First-principles data

Task: estimate the hybrid DFT (HSE06) result for NbTa4Te4 in I4/m.
Answer: DOS near EF (about ±0.4 eV) 0.429 states/eV per atom

Q: What does hybrid DFT (HSE06) give for an In substitutional on Zn (In_{Zn}) in MoTa2Zn in P4/mmm (1 out of 8)?
A: The DOS near EF (about ±0.4 eV) is 0.309 states/eV per atom.

Q: What does DFT (r2SCAN) give for a C substitutional on N (C_{N}) (next to 2 Mg, 3 Nb and 1 Sc) in MgN4Nb2Sc in P2/m (1 out of 16) (remark: doubtful: the cells may differ in a second way, such as a distortion that only some of them made, so their differences needn't come from the stated change)?
A: The DOS near EF (about ±0.4 eV) is 0.185 states/eV per atom.

Task: estimate the hybrid DFT (HSE06) result for an I substitutional on S (I_{S}) (2-fold site) in AlInS2 in C2/m (1 out of 16).
Answer: DOS near EF (about ±0.4 eV) 0.051 states/eV per atom

Task: estimate the hybrid DFT (HSE06) result for a neutral interstitial H atom (H_{i}) in Ag5AlCu6 in Cm (periodic cell with 36 atoms).
Answer: DOS near EF (about ±0.4 eV) 0.209 states/eV per atom

Q: What does DFT (r2SCAN) give for Ti6CuAlGa in P-6?
A: The DOS near EF (about ±0.4 eV) is 1.028 states/eV per atom, the shear modulus (VRH average) is 71.61 GPa, the E_Hill is 181.5 GPa, the enthalpy of mixing ΔH_mix from the P-62m end members Ti6CuGa2 and Ti6CuAl2 is 0.268 meV/atom, the Poisson's ratio (Voigt–Reuss–Hill average) is 0.267 and the polycrystalline longitudinal sound velocity is 6.652 km/s.

Task: estimate the mBEEF result for Ga4Al4N5As3 in Cm.
Answer: DOS near EF (about ±0.4 eV) 0.055 states/eV per atom

Task: estimate the HSE06+D3(BJ) result for TaNb2WSe8 in Pmm2.
Answer: DOS near EF (about ±0.4 eV) 0.402 states/eV per atom